Simulation summary

When an Al atom (bonded to 3 C, and to O of the surface) of intact adsorbed AlMe3 on amorphous SiO2 with 4.1 Si-CH3 groups/nm² (surface coverage 0.69 nm⁻²) is calculated with r²SCAN on r²SCAN+rVV10 geometries (remark: one small patch, and a learned potential made the glass; at best metastable, as a reacted form is lower), the Al Bader charge (ground state) is 2.30 e, the QTAIM charge of Al in the presence of the core hole, including the hole's charge is 2.38 e and the ΔN_Bader of the adsorbate (core-hole state minus ground state, overestimates charge transfer) is 0.12. When a Co atom (bonded to 7 C) of gaseous dicarbonyl(cyclopentadienyl)cobalt (CoCp(CO)2) (isolated molecular species) is calculated with r²SCAN ΔSCF on r²SCAN+rVV10 geometries (remark: its calibration, in a metal, may not carry over; less sure for a transition metal in a compound), the Co 2p3/2 binding energy (referenced to the vacuum level, calibrated to one measured line) is 786.47 eV.